{"formula": "Al3GaN4", "sg": "No. 215", "case": "Fe_{Ga}, in the growth that favours it most", "xc": "r2SCAN with HSE06 band edges", "ΔEf(q = +3) with the Fermi energy at the VBM [eV]": 0.18, "ΔEf(q = +2) with the Fermi energy at the VBM [eV]": 0.11, "ΔEf(q = +1) with the Fermi energy at the VBM [eV]": 0.49, "ΔEf(q = 0) with the Fermi energy at the VBM [eV]": 1.42, "ΔEf(q = -1) with the Fermi energy at the VBM [eV]": 5.15, "ΔEf(q = -2) with the Fermi energy at the VBM [eV]": 10.38}
{"formula": "MoWSe4", "sg": "No. 187", "case": "v_{Se}, site 2g at 0 0 0.37", "xc": "r2SCAN+rVV10 with HSE06 band edges", "ZPL energy for hole capture by the -1 charge state [eV]": 0.93, "Franck-Condon shift dFC for capture of a hole by a center of charge -1 [eV]": 0.07, "photoluminescence peak energy for radiative recombination of a valence-band hole with the defect in charge state -1 [eV]": 0.85, "emission FWHM at 300 K for hole capture in charge state -1 [eV]": 0.15}
{"formula": "Ca4TiN4", "sg": "P-1", "case": "Ti on Ca's site, site 2i at 0.26 0.77 0.52", "xc": "r2SCAN with HSE06 band edges", "remark": "further charges may be stable", "emission FWHM at 300 K for hole capture in charge state +1 [eV]": 0.47}
{"formula": "ThSi2-type YSi2", "case": "(103) surface plane, terminated by Si over YSi", "xc": "DFT (r2SCAN)", "WF [eV]": 4.30, "experiment": "YSi2 (phase not stated): work function = 3 eV"}